Calculated properties

Task: estimate the r²SCAN+U result for LiNiBO3 (space group C2/c).
Answer: calculated E_gap 3.32 eV

Task: estimate the r²SCAN+U result for Bi2FeO6 (space group P42/mnm).
Answer: volume per atom 13.1 Å³/atom

Q: What does PBEsol give for Rb3PdNb4(PO4)8 (space group P1)?
A: The density ρ is 3.24 g/cm^3 and the energy relative to competing phases is 38 meV/atom.

Q: What does r2SCAN give for Sm2(CN2)3 (space group R-3c) (remark: 4f moments left out)?
A: The net magnetization is 0.00 μB per atom.